| Compound | Case | Theory | Remark | Result |
|---|---|---|---|---|
| clean (0001) surface of ruthenium | reaction [C4H9S]* + RuCp2 → C5H5* + [C4H9S]Ru(C5H5) (RuCp2 = bis(cyclopentadienyl)ruthenium) at a full inhibitor layer of butanethiol (bound by BuSH → C4H9S* + ½ H2; 5.7 per nm²), less one molecule per cell,, cell footprint 1.57 nm², gas pressure set to 10 Pa | transition-state theory on r2SCAN+rVV10 | not checked against measurements; from a constrained structure, not a true saddle; includes a rearrangement of the surface; the top may be a constrained point on the way into the layer; with estimated vibrations | log10 of the forward prefactor in s⁻¹ at 250 °C, with the adsorbed state as the initial state 12.1; log10(k/s⁻¹) from the adsorbed state at 250 °C -13.8 |
| clean (100)-oriented TiN surface | reaction Ru(tmm)(CO)3 → Ru(tmm)(CO)2* + CO* (Ru(tmm)(CO)3 = tricarbonyl(trimethylenemethane)ruthenium) at a full inhibitor layer of hexanethiol (bound by HexSH → C6H13S* + ½ H2; 5.6 per nm²), cell footprint 1.78 nm², gas pressure set to 10 Pa | transition-state theory on r2SCAN+rVV10 | not checked against measurements; from a constrained structure, not a true saddle; its electronic state is in doubt; other bonds change too; with estimated vibrations | log10 of the forward prefactor in s⁻¹ at 250 °C, with the adsorbed state as the initial state 11.3; log10(k/s⁻¹) from the adsorbed state at 250 °C -57.5 |
| amorphous Al₂O₃ surface bearing 7.2 OH groups per nm² | reaction O-[C3H9Si]* + GaCl3 → O-GaCl2* + [C3H9Si]Cl at a full inhibitor layer of (dimethylamino)trimethylsilane (bound by SiMe3(NMe2) + H* → SiC3H9* + C2H7N; 2.7 per nm²), less one molecule per cell,, cell footprint 1.11 nm², gas pressure set to 10 Pa | transition-state theory on r2SCAN+rVV10 | not checked against measurements; one patch of a glass that a learned potential made; the slab has a lower form; with estimated vibrations | log10 of the forward prefactor in s⁻¹ at 250 °C, with the adsorbed state as the initial state 13.1; log10(k/s⁻¹) from the adsorbed state at 250 °C -6.9 |
| amorphous Ta₂O₅ surface bearing 4.7 OH groups per nm² | reaction O-[C4H12NSi]* + MoO2Cl2 → O-MoOCl2(O[C4H12NSi])* at a full inhibitor layer of bis(dimethylamino)dimethylsilane (bound by SiMe2(NMe2)2 + H* → SiC4H12N* + C2H7N; 3.1 per nm²), cell footprint 1.27 nm², gas pressure set to 10 Pa | transition-state theory on r2SCAN+rVV10 | not checked against measurements; one patch of a glass that a learned potential made; the slab has a lower form; with estimated vibrations | log10 of the forward prefactor in s⁻¹ at 400 °C, with the adsorbed state as the initial state 13.2; log10(k/s⁻¹) from the adsorbed state at 400 °C -3.5 |
| amorphous Si3N4 with 4.3 NH2 and 4.3 NH per nm² | reaction [C4H11N]* + MoCl5 → [C4H11N]·MoCl5 at a full inhibitor layer of butylamine (bound by BuNH2 → C4H11N*; 1.7 per nm²), less one molecule per cell,, 1.16 nm² cell, gas at 10 Pa | transition-state theory on r2SCAN+rVV10 | not checked against measurements; its edge-sharing tetrahedra may be unusually reactive; one patch of a glass that a learned potential made; the slab has a lower form; with estimated vibrations | log10 of the forward prefactor in s⁻¹ at 400 °C, with the adsorbed state as the initial state 13.2; log10(k/s⁻¹) from the adsorbed state at 400 °C -3.8 |
| clean (111) surface of copper | reaction HfCp(NMe2)3 → Hf(C5H5)(NMe2)2* + NMe2* (HfCp(NMe2)3 = (cyclopentadienyl)tris(dimethylamido)hafnium) at a full inhibitor layer of butylamine (bound by BuNH2 → C4H10N* + ½ H2; 6.1 per nm²), less one molecule per cell,, cell footprint 1.48 nm², gas pressure set to 10 Pa | transition-state theory on r2SCAN+rVV10 | not checked against measurements; a surface atom is drawn up, over an unknown barrier; from a constrained structure, not a true saddle; its electronic state is in doubt; with estimated vibrations | log10 of the forward prefactor in s⁻¹ at 250 °C, with the adsorbed state as the initial state 9.8; log10(k/s⁻¹) from the adsorbed state at 250 °C -36.2 |
| clean C54-TiSi₂(001) | reaction [C4H9S]* + Hf(NMe2)4 → NMe2* + [C4H9S]Hf(NMe2)3 (Hf(NMe2)4 = tetrakis(dimethylamido)hafnium) at a full inhibitor layer of butanethiol (bound by BuSH → C4H9S* + H*; 5.1 per nm²), cell footprint 1.57 nm², gas pressure set to 10 Pa | transition-state theory on r2SCAN+rVV10 | not checked against measurements; from a constrained structure, not a true saddle; the slab has a lower form; with estimated vibrations | log10 of the forward prefactor in s⁻¹ at 250 °C, with the adsorbed state as the initial state 8.1; log10(k/s⁻¹) from the adsorbed state at 250 °C -34.1 |
| methylated a-SiO₂ (SiOCH model) with 2.8 Si-CH₃ and 1.4 OH per nm² | reaction BuCHCH2 → C6H12(CH3)* (in which the surface's Si-C bond parts, with what it took from the surface in brackets; BuCHCH2 = 1-hexene), cell footprint 1.45 nm², gas pressure set to 10 Pa | transition-state theory on r2SCAN+rVV10 | this method missed its lab check on sticking probabilities; one patch of a glass that a learned potential made; the slab may have a lower form; with estimated vibrations | log10 of the forward prefactor in s⁻¹ at 250 °C, with the adsorbed state as the initial state 11.6; log10(k/s⁻¹) from the adsorbed state at 250 °C -22.5 |
| amorphous HfO2 with 6.7 OH per nm² | reaction C3H9Si* + H2 → C3H10Si + H* at a full inhibitor layer of (dimethylamino)trimethylsilane (bound by SiMe3(NMe2) + H* → SiC3H9* + C2H7N; 2.5 per nm²), 1.19 nm² cell, gas at 10 Pa | transition-state theory on r2SCAN+rVV10 | this method missed its lab check on layers' densities and losses; one patch of a glass that a learned potential made; with estimated vibrations | log10 of the forward prefactor in s⁻¹ at 250 °C, with the adsorbed state as the initial state 10.3; log10(k/s⁻¹) from the adsorbed state at 250 °C -13.0 |
| clean (110) surface of molybdenum | reaction Mo(MeCp)(CO)2(NO) → O* + C8H7MoNO2* (Mo(MeCp)(CO)2(NO) = dicarbonyl(methylcyclopentadienyl)(nitrosyl)molybdenum) at a full inhibitor layer of acetylacetone (enol) (bound by Hacac → C5H7O2* + ½ H2; 3.3 per nm²), less one molecule per cell,, cell footprint 1.54 nm², gas pressure set to 10 Pa | transition-state theory on r2SCAN+rVV10 | not checked against measurements; a spectator ligand has slipped on or left its metal; from a constrained structure, not a true saddle; with estimated vibrations | log10 of the forward prefactor in s⁻¹ at 250 °C, with the adsorbed state as the initial state 13.1; log10(k/s⁻¹) from the adsorbed state at 250 °C 12.7 |
| clean (111) surface of platinum | reaction aniline → C6H6N* + H* (by C-H scission), cell footprint 1.07 nm², gas pressure set to 10 Pa | transition-state theory on r2SCAN+rVV10 | this method missed its lab check on sticking probabilities; its electronic state is in doubt; with estimated vibrations | log10 of the forward prefactor in s⁻¹ at 250 °C, with the adsorbed state as the initial state 12.5; log10(k/s⁻¹) from the adsorbed state at 250 °C 0.1 |
| clean (110) surface of tungsten | reaction HfI4 → HfI3* + I* at a full inhibitor layer of butanal (bound by butanal → C4H7O* + ½ H2; 4.0 per nm²), cell footprint 1.48 nm², gas pressure set to 10 Pa | transition-state theory on r2SCAN+rVV10 | not checked against measurements; from a constrained structure, not a true saddle; the inhibitors move aside, over an unknown barrier; with estimated vibrations | log10 of the forward prefactor in s⁻¹ at 250 °C, with the adsorbed state as the initial state 12.1; log10(k/s⁻¹) from the adsorbed state at 250 °C -3.4 |
| amorphous WO₃ slab with a surface OH density of 4.1 per nm², modeling the native oxide on tungsten | reaction Ru(dmbd)(CO)3 → C9H9O3Ru* + H* (by C-H scission; Ru(dmbd)(CO)3 = tricarbonyl(2,3-dimethylbutadiene)ruthenium), cell footprint 1.46 nm², gas pressure set to 10 Pa | transition-state theory on r2SCAN+rVV10 | this method missed its lab check on sticking probabilities; one patch of a glass that a learned potential made; with estimated vibrations | log10 of the forward prefactor in s⁻¹ at 250 °C, with the adsorbed state as the initial state 12.8; log10(k/s⁻¹) from the adsorbed state at 250 °C -5.5 |
| amorphous TiO₂ surface bearing 4.1 OH groups per nm² | reaction Ru(cymene)(chd) → Ru(cymene)* + chd (Ru(cymene)(chd) = (1,3-cyclohexadiene)(p-cymene)ruthenium), cell footprint 1.46 nm², gas pressure set to 10 Pa | transition-state theory on r2SCAN+rVV10 | this method missed its lab check on sticking probabilities; a higher saddle may lie on the way; a lower path may exist; a spin crossing wasn't calculated; one patch of a glass that a learned potential made; the saddle covers only part of the step; with estimated vibrations | log10 of the forward prefactor in s⁻¹ at 250 °C, with the adsorbed state as the initial state 12.2; log10(k/s⁻¹) from the adsorbed state at 250 °C -3.5 |
| OH-terminated a-MoO₃ (4.1 OH/nm²) as a model for molybdenum native oxide | reaction HfCl4 → HfCl3* + Cl*, cell footprint 1.46 nm², gas pressure set to 10 Pa | transition-state theory on r2SCAN+rVV10 | this method missed its lab check on sticking probabilities; an upper limit; from a constrained structure, not a true saddle; one patch of a glass that a learned potential made; with estimated vibrations | log10 of the forward prefactor in s⁻¹ at 250 °C, with the adsorbed state as the initial state 12.6; log10(k/s⁻¹) from the adsorbed state at 250 °C 9.0 |
| wurtzite CoO(0001) with 5.7 bridging OH per nm² (a model of cobalt's native oxide) | reaction MoCl5 → MoCl5* (between the inhibitors) at a full inhibitor layer of acetic acid (bound by AcOH + OH* → C2H3O2* + H2O; 5.7 per nm²), less one molecule per cell,, 1.40 nm² cell, gas at 10 Pa | transition-state theory on r2SCAN+rVV10 | not checked against measurements; from a constrained structure, not a true saddle; its electronic state is in doubt; the top may be a constrained point on the way into the layer; with estimated vibrations | log10 of the forward prefactor in s⁻¹ at 400 °C, with the adsorbed state as the initial state 13.2; log10(k/s⁻¹) from the adsorbed state at 400 °C 10.2 |
| Ge(100)-(2×1), with one H on each dimer atom | reaction Ge-H* + PH3 → Ge-PH2* + H2, 1.28 nm² cell, gas at 10 Pa | transition-state theory on r2SCAN+rVV10 | this method missed its lab check on sticking probabilities; with estimated vibrations | log10 of the forward prefactor in s⁻¹ at 250 °C, with the adsorbed state as the initial state 11.6; log10(k/s⁻¹) from the adsorbed state at 250 °C -7.6 |
| amorphous InGaZnO4 with 6.9 OH per nm² | reaction O-H* + Ru(tmm)(CO)3 → O-Ru(CO)3(tmm·H)* (Ru(tmm)(CO)3 = tricarbonyl(trimethylenemethane)ruthenium) at a full inhibitor layer of (dimethylamino)trimethylsilane (bound by SiMe3(NMe2) + H* → SiC3H9* + C2H7N; 3.4 per nm²), less one molecule per cell,, 1.16 nm² cell, gas at 10 Pa | transition-state theory on r2SCAN+rVV10 | not checked against measurements; from a constrained structure, not a true saddle; one patch of a glass that a learned potential made; the slab has a lower form; the true top may be higher; with estimated vibrations | log10 of the forward prefactor in s⁻¹ at 250 °C, with the adsorbed state as the initial state 12.9; log10(k/s⁻¹) from the adsorbed state at 250 °C -4.8 |